Calculated properties

low-density amorphous structure of InGaZnO₄ at 4.75 grams per cubic centimetre, O atom (bonded to 1 In and 2 Zn; 3.89 Å from the defect) at an O vacancy (charge +2; the missing O was bonded to 1 In, 1 Ga and 1 Zn; nearest metals Zn at 2.0 Å, In at 2.3 Å, Ga at 2.9 Å, Zn at 3.2 Å and Ga at 3.3 Å) by r2SCAN meta-GGA (remark: such values missed their lab check; a learned potential made the glass; the sign means little, as η is near 1) → ¹⁷O QCC (C_Q) 2.86 MHz, EFG asymmetry parameter η 0.94
a-InGaZnO (In:Ga:Zn = 5:1:3), O atom (bonded to 2 In and 1 Ga; 3.35 Å from the defect) at interstitial H (charge -1; as a hydroxyl; nearest metals Zn at 2.4 Å, Ga at 2.5 Å, In at 2.6 Å, In at 2.7 Å and In at 2.8 Å) by HSE06 on r2SCAN geometries (remark: such values missed their lab check; a learned potential made the glass; metals trap two of the electrons, and in HSE06 such forms are almost never as stable as charge +1) → ¹⁷O QCC (C_Q) 5.25 MHz
a-InGaZnO (In:Ga:Zn = 2:1:1), O atom (bonded to 2 In and 2 Zn at 1.98 to 2.15 Å), pristine structure from quench run 2 by r2SCAN with semicore states (remark: such values missed their lab check; a learned potential made the glass) → ¹⁷O QCC (C_Q) -1.41 MHz
amorphous gallium zinc oxide with an atomic Ga:Zn ratio of 1:1, O atom (bonded to 1 Ga and 2 Zn; 3.21 Å from the defect) at interstitial H (charge -1; as H on metal; nearest metals Zn at 1.7 Å, Zn at 1.9 Å, Ga at 2.4 Å, Ga at 3.2 Å and Zn at 3.3 Å) by LAK on r2SCAN geometries (remark: such values missed their lab check; a learned potential made the glass; usually not the lowest form at this charge) → ¹⁷O QCC (C_Q) 4.67 MHz
a-InGaZnO (In:Ga:Zn = 2:2:1), O atom (bonded to 1 In, 1 Ga and 1 Zn; 3.07 Å from the defect) at interstitial H (charge -1; as a hydroxyl; nearest metals Ga at 2.7 Å, Zn at 2.7 Å, In at 2.9 Å, In at 2.9 Å and In at 3.1 Å) by LAK on r2SCAN geometries (remark: such values missed their lab check; a learned potential made the glass; metals trap two of the electrons, and in HSE06 such forms are almost never as stable as charge +1) → ¹⁷O QCC (C_Q) -4.09 MHz
amorphous In-Ga-Zn oxide (In:Ga:Zn = 5:1:6), O atom (bonded to 2 In and 2 Zn; 3.75 Å from the defect) at an O vacancy (charge 0; the missing O was bonded to 1 In and 3 Zn; nearest metals In at 1.5 Å, Zn at 1.8 Å, Zn at 1.9 Å, Zn at 2.6 Å and Zn at 3.0 Å) by HSE06 on r2SCAN geometries (remark: such values missed their lab check; a learned potential made the glass) → ¹⁷O QCC (C_Q) -2.24 MHz
a-InGaZnO (In:Ga:Zn = 2:1:2), O atom (bonded to 2 In and 1 Ga; 3.10 Å from the defect) at an O vacancy holding one H (charge +1; as H on metal; the missing O was bonded to 3 In and 1 Ga; nearest metals Ga at 1.8 Å, In at 2.4 Å, In at 2.5 Å, In at 2.5 Å and Ga at 3.6 Å) by r2SCAN meta-GGA (remark: such values missed their lab check; a learned potential made the glass) → ¹⁷O QCC (C_Q) 5.75 MHz, EFG asymmetry parameter η 0.07
amorphous indium zinc oxide with an atomic In:Zn ratio of 1:1, O atom (bonded to 4 In; 2.97 Å from the defect) at an O vacancy holding one H (charge +1; as H on metal; the missing O was bonded to 2 In and 1 Zn; nearest metals Zn at 1.9 Å, In at 1.9 Å, In at 2.1 Å, Zn at 3.4 Å and Zn at 3.5 Å) by r2SCAN meta-GGA (remark: such values missed their lab check; a learned potential made the glass) → ¹⁷O QCC (C_Q) 0.69 MHz, EFG asymmetry parameter η 0.69